Bi2S2Se [R-3m]; RPA@r2SCAN; formation enthalpy -0.4 eV per atom